Computed values

- InYAl2N4 (P-42m): PBE bulk modulus 146 GPa
- HfMnB (P-62m): MACE-MPA-0 (machine-learned potential) bulk modulus 229 GPa
- MoSeTe (P-6m2): rev-vdW-DF2 bulk modulus 45 GPa
- ordered Cd₀.₅Hg₀.₅Te (P4̄m2, tetragonal): PBE bulk modulus 34 GPa
- GaAl₂N₂As (Imm2, orthorhombic): PBE bulk modulus 124 GPa
- AgGaAl (R3̄m, rhombohedral): PET-OMat-S (machine-learned potential) bulk modulus 59 GPa
- WMoS2Se2 (P-6m2): PBE+D3(BJ) bulk modulus 60 GPa
- ordered Sc₀.₆In₀.₄N (I4/mmm, tetragonal): PET-OMat-S+D3(BJ) (machine-learned potential) bulk modulus 188 GPa
- LiLu₄InS₈ (F4̄3m, cubic): PET-OMat-S (machine-learned potential) bulk modulus 56 GPa
- TiNbCN (P3m1, trigonal): PET-OMat-S (machine-learned potential) bulk modulus 250 GPa
- CdZnAsI (R3m, rhombohedral): PBEsol+D3 bulk modulus 36 GPa
- NbC (P6̄m2, hexagonal), in the NbN lattice: PBEsol bulk modulus 364 GPa [experiment: unstrained NbC (Fm-3m): bulk modulus = 296 GPa]
- Cr3NiPb4 (P-3m1): SevenNet-l3i5 (machine-learned potential) bulk modulus 57 GPa
- In₄Ga₃P₂As₅ (R3m, rhombohedral): MACE-MPA-0 (machine-learned potential) bulk modulus 55 GPa
- TaNbAsP (Cm, monoclinic): SevenNet-l3i5 (machine-learned potential) bulk modulus 182 GPa
- PdAs₂ (C2/c, monoclinic): PET-OMat-S (machine-learned potential) bulk modulus 75 GPa